First-principles data

When the reaction CCHCHCHCC* + O* → CCCHCHCC* + OH* on Rh(100) is calculated with r²SCAN+rVV10//rev-vdW-DF2 (remark: the same calculation in rev-vdW-DF2 missed its lab check), the activation barrier with respect to the separately adsorbed reactants is 1.61 eV.

When the reaction IrF6* + H* → IrF5* + HF* on Ir(211) precovered with 5.5 H per nm² (1.09 nm² cell) is calculated with rev-vdW-DF2 (remark: this method missed its lab check on clean surfaces' barriers; only an estimate, as no saddle converged), the activation barrier with respect to the separately adsorbed reactants is 0.80 eV.